First-principles data

[r²SCAN] SiGe3O8 [P21212]: volume = 14.5 Å^3/atom
[GGA-PBEsol] InGaSSe [Pmn2_1, #31], (100)-oriented surface, 11.7 Å film: calculated energy band gap = 1.27 eV